DFT results

Within optPBE-vdW, SnGaY$_{2}$Ge [Cm] (remark: doubtful: it includes the strain energy of another functional's geometry) is found to have a ΔE$_{mix}$ vs. Immm Y$_{2}$GaGe$_{2}$ and Immm Y$_{2}$GaSn$_{2}$ of 19.29 meV atom⁻¹.